With PET-MAD-S 1.6 (machine-learned potential), we obtain for Li₃VTe₄ (P4̄3m) an elastic constant C11 of 21.50 GPa, an elastic constant C12 of 0.63 GPa and an elastic constant C44 of -0.13 GPa.
Calculations on Hf₂LiIn (P4/mmm) with HSE06 yield a bulk modulus of 90 GPa.
With sX-LDA, we obtain for rock-salt cadmium(II) sulfide (uniaxially strained by +0.5% along [110]) a calculated band gap of 0.9 eV. In experiments on unstrained CdS (P63mc), the band gap is 2.42 eV (bulk).
With HSE06, we obtain for AlHBr (Immm) a calculated smallest direct gap of 1.208 eV.
With GFN1-xTB (tight binding), we obtain for GeBi2SeTe3 (R3m) (+2.4% biaxial strain in the (11-20) plane) a volume of 28 Å³ per atom.
With SevenNet-l3i5 (machine-learned potential), we obtain for ZrMo3Ga2C2 (P3m1) a lowest optical phonon at the zone centre (negative if imaginary) of 59.14 cm⁻¹.
Calculations on HfSn2O6 (P-31m) with LDA yield a volume of 12 Å³ per atom.
Calculations on WMo₃Te₈ (Imm2) (+3% biaxial strain in (010), no Poisson relaxation) with rVV10 yield a lowest optical phonon at the zone centre (negative if imaginary) of 19.08 cm⁻¹.
Calculations on potassium metagallate (P6₃/mmc) with AK13 yield a mean electron mass of 0.48 electron masses.
Calculations on TiSi₂C₃ (P6₃mc) with r²SCAN yield a hole mass (harmonic mean over directions) of 0.703 m_e.
Calculations on MnP-type vanadium(II) sulfide (strained +0.75% in shear between [001] and [100]) with PET-OMAD-S (machine-learned potential) yield an energy relative to the unstrained cell of 0.351 meV/atom and a shear stress of 1.146 GPa.
With rVV10, we obtain for SnZr3STe7 (P3m1) a calculated band gap of 0.0 eV.